Within r²SCAN-D4//ωB97X-D3(BJ), the gas-phase dissociative ionization e⁻ + Al(dmae) → Al + dmae⁺ (rearranged) + 2 e⁻ (dmae: 2-dimethylaminoethoxo) (remark: not checked against measurements) is found to have an Eth (thermochemical, 0 K) of 10.13 eV.